1. intermetallic Ba₂Mg₆ZnAl (space group #166): r2SCAN avg. Bader charge (Ba) 1.10 e, avg. Bader charge (Mg) 0.95 e, avg. Bader charge (Zn) -3.90 e, avg. Bader charge (Al) -3.99 e
2. CdMoF6 (space group R-3): r²SCAN+U computed E_g^dir 1.91 eV
3. sodium barium vanadium oxide (NaBaVO₄) (space group #63): r2SCAN Ba quadrupolar coupling magnitude 11.8 MHz, highest pure quadrupole resonance frequency of barium 6.50 MHz, main component V_zz of the EFG tensor at V -2.50 ×10²¹ V/m², V-site field-gradient asymmetry parameter 0.54, V quadrupolar coupling magnitude 3.14 MHz, highest pure quadrupole resonance frequency of vanadium 0.653 MHz
4. Ba6SeS5 (space group C2/m): r²SCAN+rVV10 elastic stiffness C46 12.0 GPa
5. Na₈Sb₂Po (space group #71): HSE06 computed E_g^dir 0.83 eV, computed energy gap including spin-orbit interaction 0.66 eV, computed minimum direct band gap with spin-orbit coupling 0.66 eV
6. barium strontium gallium silicide (BaSr₂Ga₂Si₂) (space group #71): r2SCAN Fermi-level density of states 0.27 per eV per atom
7. strontium platinum germanide (Sr₂PtGe₃) (space group #25): r2SCAN interband ε_2 at 3 eV 11, interband ε_2 at 5 eV 5.5
8. strontium platinum germanide (SrPtGe₃) (space group #107): r2SCAN ρλ product along the least favorable axis 20.4 ×10⁻¹⁶ Ω m²
9. iron cobalt germanide (Fe₃Co₄Ge) (space group #123): r2SCAN Fermi-level density of states 0.24 per eV per atom
10. intermetallic IrCu₂ (space group #12): r2SCAN unscreened Drude plasma energy 4.97 eV, minimum unscreened plasma energy over polarizations 3.48 eV, Q_LSP (−ε′/ε″) at 633 nm 0.16, solar-weighted absorptance of an optically thick sample 34 %, fraction of daylight transmitted by a 10-nm-thick film 17 %, bandwidth of hyperbolic dispersion 0.00 eV
11. scandium zirconium ruthenium boride (ScZr₂Ru₅B₂) (space group #127): r2SCAN Sc 3d orbital occupancy per atom 1.9, E_F-referenced center of mass of the occupied Sc 3d partial DOS -1.77 eV, Zr 4d orbital occupancy per atom 2.8, E_F-referenced center of mass of the occupied Zr 4d partial DOS -2.39 eV, Ru 4d orbital occupancy per atom 7.3, E_F-referenced center of mass of the occupied Ru 4d partial DOS -2.34 eV
12. cesium lithium copper iodide (CsLiCu₂I₄) (space group #23): r²SCAN+rVV10 computed VBM–CBM gap 2.8 eV
13. intermetallic EuYbPd₂Pb₄ (space group #38): r2SCAN d_NN(Pd–Pb) 2.85 Å, d_NN(Yb–Pd) 3.09 Å, d_NN(Eu–Pd) 3.12 Å
14. CaCuGeO₄·H₂O (space group #14): r²SCAN+U O 2p orbital occupancy per atom 5.1, band center ε_2p − E_VBM of occupied O states -2.76 eV, H 1s orbital occupancy per atom 0.4, band center ε_1s − E_VBM of occupied H states -7.24 eV
15. WRh7 (space group Fm-3m): r2SCAN rigidity modulus 171 GPa, modulus of elasticity in tension 431 GPa, Poisson's ratio σ 0.26, mass density 13.5 g cm⁻³, B 296 GPa, universal anisotropy 0.28
16. yttrium indium tungsten oxide (YInWO₆) (space group #102): r2SCAN main component V_zz of the EFG tensor at W 8.99 ×10²¹ V/m², W-site field-gradient asymmetry parameter 0.97
17. lithium dysprosium scandium selenide (Li₄Dy₃ScSe₈) (space group #166): r2SCAN conduction-band density-of-states effective mass 0.68 m0, conduction-band effective DOS at 300 K 1.4e+19 per cm³, energy of the next conduction band above the lowest one 0.04 eV, valence-band hole effective mass 0.78 m0, density-of-states mass m_d* for holes 2.3 m0, N_v at 300 K 8.6e+19 per cm³
18. barium chromium sulfide (BaCrS₃) (space group #194): r2SCAN ρλ product along the least favorable axis 96.7 ×10⁻¹⁶ Ω m²
19. witherite (BaCO₃): r²SCAN shifted to the HSE06 gap static index of refraction (electronic only) 1.65, electronic dielectric constant 2.72, real part of the complex refractive index at 589 nm 1.66, Δn (long-wavelength limit) 0.145, optical anisotropy Δn (589 nm) 0.152, V_d 65 [lab value: refractive index 1.62 (aragonite type, average over the principal directions), size of the birefringence 0.148 (witherite, single crystal, at 589 nm)]
20. Rb2LiNp2S6 (space group C2/m), 237Np Mössbauer spectrum: r²SCAN+rVV10 Np isomer shift δ (vs. NpAl₂) -13 mm/s
21. TiMo8 (space group I4/mmm): r2SCAN interband ε_2 at 3 eV 23, interband ε_2 at 5 eV 19
22. platinum iridium oxide (Pt₂IrO₆) (space group #12): r²SCAN+rVV10 elastic stiffness C46 54.8 GPa
23. RbCdCl3 (space group Pnma): r²SCAN+rVV10 hydrostatic pressure coefficient of the energy gap 43.6 meV/GPa, computed slope of E_g versus the natural logarithm of volume -1.09 eV, computed volume deformation potential of the minimum direct band gap -1.73 eV, B 25.1 GPa
24. strontium calcium cobalt nitride (SrCaCoN₂) (space group #12): HSE06 computed E_g^dir 1.98 eV
25. bismuth magnesium iron oxide (BiMgFe₂O₆) (space group #146): r²SCAN+U 6s-projected local density of states at the Fermi level per eV per bismuth atom 0.14, 6p-projected local density of states at the Fermi level per eV per bismuth atom 0.012, 3d-projected local density of states at the Fermi level per eV per iron atom 0.019, 2p-projected local density of states at the Fermi level per eV per oxygen atom 0.077
26. As₂O₃ (space group #4): r²SCAN+rVV10 shifted to the HSE06 gap refractive index at 589 nm at 25° to the c axis 1.91, refractive index along the b axis at 589 nm 1.99, real part of the refractive index at 589 nm with the electric field 13° off the a axis 2.02 [lab value: As2O3 (claudetite): refractive index 1.92 (biaxial crystal)]
27. intermetallic Ba₃Bi₂ (space group #164): r²SCAN+rVV10 d_NN(Ba–Bi) 3.52 Å
28. titanium tin sulfide (Ti₆Sn₂S) (space group #189): r2SCAN abs. cross section per particle volume (small sphere in water, 400–700 nm) 14 μm²/μm³, abs. cross section per particle volume (small sphere in water, 700–1350 nm) 4.4 μm²/μm³
29. Y4Te3Se (space group Cmmm): r²SCAN+rVV10 E_F-referenced center of mass of the occupied Se 4p partial DOS -5.42 eV
30. intermetallic La₃Rh₈Pd (space group #166): r2SCAN interband ε_2 at 3 eV 16, interband ε_2 at 5 eV 8.4
31. ScRh4 (space group I4/m): r2SCAN Fermi-level density of states 0.99 per eV per atom
32. calcium aluminum tungsten oxide (Ca₄Al₆WO₁₆) (space group #82): r2SCAN mass density 3.13 g cm⁻³